When a 2D form of TaMoS4 (on the lattice of TaMoSe4) is calculated with DFT-PBE, the mean distance to the nearest neighbour is 2.468 Å, the height between the outermost atoms is 3.043 Å and the mean distance from the S site to its 3 nearest neighbours is 2.479 Å.